GGA-PBE predicts that the (001) surface of GeSnO4 [P21/c] (7.7 Å film) has a calculated E_gap of 1.23 eV.